We ran RPBE on diffusion of Cl within the plane of the Σ3 (112)/[1-10] symmetric tilt GB of FCC Cu (remark: the same calculation in r2SCAN missed its lab check) and found that its E_m(Cl_Cu–V_Cu) along [11-1] is 0.99 eV, its migration energy of the Cl interstitial or interstitialcy along [1-10] is 0.35 eV and its migration energy of the Cl interstitial or interstitialcy along [11-1] is 0.54 eV.